1. subsurface interstitial H under the Mo(100) surface, the most weakly bound atom of an adsorbed layer of 10.1 H atoms/nm² (8 per cell), with the others left on the surface, most stable site up to 2.15 Å deep: RPBE on rescaled rev-vdW-DF2 geometries (remark: the same calculation in rev-vdW-DF2 missed its lab check on pure metals) E − E(H on surface) 0.82 eV